Q: What does GGA-PBEsol give for an O interstitial in Ir3Hf5B [P63/mcm]?
A: The binding energy of one added O atom is 3.08 eV, the volume that one added O atom takes up is 8.3 Å³ and the change of the cell's net moment with one O atom added is 0.00 μB.

Task: estimate the r2SCAN+U result for an O interstitial in Fe2Mn2Sr6O13 [Pc].
Answer: binding energy of one added O atom 0.64 eV, volume that one added O atom takes up -13.9 Å³, change of the cell's net moment with one O atom added -2 μB and size of the change of volume on adding one O atom 13.9 Å³

Q: What does r2SCAN+U give for an O interstitial in FeSb2O4 [P42/mbc]?
A: The binding energy of one added O atom is 1.27 eV, the volume that one added O atom takes up is -11.1 Å³, the change of the cell's net moment with one O atom added is 2 μB and the size of the change of volume on adding one O atom is 11.1 Å³.

Task: estimate the r2SCAN meta-GGA result for an O interstitial in Hf5Ge3Si [P63/mcm].
Answer: binding energy of one added O atom 2.21 eV, volume that one added O atom takes up 11.7 Å³ and change of the cell's net moment with one O atom added 0.00 μB

Task: estimate the r2SCAN meta-GGA result for interstitial O in Nb11WB12 [Amm2].
Answer: binding energy of one added O atom -0.30 eV, volume that one added O atom takes up 8.0 Å³ and change of the cell's net moment with one O atom added 0.00 μB

Task: estimate the r2SCAN meta-GGA result for an O interstitial in GaTi4Ge [P-6].
Answer: binding energy of one added O atom 4.58 eV, volume that one added O atom takes up 5.4 Å³ and change of the cell's net moment with one O atom added 0.70 μB

Task: estimate the r2SCAN meta-GGA result for interstitial O in Hf2MnIr [P4/mmm].
Answer: binding energy of one added O atom 4.12 eV, volume that one added O atom takes up 4.7 Å³ and change of the cell's net moment with one O atom added 0.00 μB

Q: What does r2SCAN meta-GGA give for an O interstitial in PbZr2 [P63/mmc]?
A: The binding energy of one added O atom is 3.64 eV, the volume that one added O atom takes up is 13.6 Å³ and the change of the cell's net moment with one O atom added is 0.37 μB.

Q: What does r2SCAN meta-GGA give for interstitial O in TiAs [P63/mmc]?
A: The binding energy of one added O atom is 1.10 eV, the volume that one added O atom takes up is 9.5 Å³ and the change of the cell's net moment with one O atom added is 0.00 μB.

Q: What does r2SCAN meta-GGA give for an O interstitial in SnBa3O5 [P4/mmm]?
A: The binding energy of one added O atom is 0.80 eV and the volume that one added O atom takes up is 6.8 Å³.

Q: What does r2SCAN+U give for an O interstitial in schafarzikite-type NiSb2O4?
A: The binding energy of one added O atom is 0.46 eV, the volume that one added O atom takes up is -3.0 Å³, the change of the cell's net moment with one O atom added is 0.00 μB and the size of the change of volume on adding one O atom is 3.0 Å³.

Q: What does r2SCAN meta-GGA give for an O interstitial in Mo2K6O9 [P-3m1]?
A: The binding energy of one added O atom is 0.88 eV, the volume that one added O atom takes up is 11.4 Å³ and the change of the cell's net moment with one O atom added is 0.00 μB.

Task: estimate the r2SCAN meta-GGA result for an O interstitial in Ga3Hf5 [P63/mcm].
Answer: binding energy of one added O atom 5.71 eV, volume that one added O atom takes up -3.6 Å³ and change of the cell's net moment with one O atom added -1.39 μB

Task: estimate the r2SCAN meta-GGA result for an O interstitial in Ir2MnReHf4 [R-3m].
Answer: binding energy of one added O atom 3.06 eV, volume that one added O atom takes up 5.4 Å³ and change of the cell's net moment with one O atom added 0.00 μB

Task: estimate the r2SCAN meta-GGA result for an O interstitial in Sn4Zr5 [P63/mcm].
Answer: binding energy of one added O atom 2.94 eV, volume that one added O atom takes up 12.3 Å³ and change of the cell's net moment with one O atom added 0.00 μB

Task: estimate the r2SCAN meta-GGA result for an O interstitial in Ga2Ca5 [C2/c] (remark: in a cell of 14 atoms).
Answer: binding energy of one added O atom 5.69 eV and volume that one added O atom takes up -22.0 Å³

Task: estimate the r2SCAN meta-GGA result for interstitial O in Nb2TcB2 [P4/mbm].
Answer: binding energy of one added O atom 1.11 eV, volume that one added O atom takes up 6.4 Å³ and change of the cell's net moment with one O atom added 0.00 μB

Task: estimate the r2SCAN+U result for an O interstitial in NiSbAsO4 [Pbam].
Answer: binding energy of one added O atom 1.13 eV, volume that one added O atom takes up 4.2 Å³, change of the cell's net moment with one O atom added 0.00 μB and size of the change of volume on adding one O atom 4.2 Å³

Q: What does BEEF-vdW give for an O interstitial in Os3ReHf4 [Im-3m]?
A: The binding energy of one added O atom is 1.49 eV, the volume that one added O atom takes up is 8.9 Å³ and the change of the cell's net moment with one O atom added is 0.00 μB.

Task: estimate the r2SCAN meta-GGA result for an O interstitial in Ti4Cs18O17 [P-1].
Answer: binding energy of one added O atom 1.14 eV, volume that one added O atom takes up 11.7 Å³ and change of the cell's net moment with one O atom added 0.00 μB

Task: estimate the r2SCAN meta-GGA result for interstitial O in Ta11WB6 [Cm] (remark: sensitive to the k-mesh).
Answer: binding energy of one added O atom 0.90 eV

Q: What does r2SCAN meta-GGA give for an O interstitial in Cu4CeBa2O8 [Cmmm]?
A: The binding energy of one added O atom is 0.27 eV, the volume that one added O atom takes up is 3.1 Å³, the change of the cell's net moment with one O atom added is 0.00 μB and the size of the change of volume on adding one O atom is 3.1 Å³.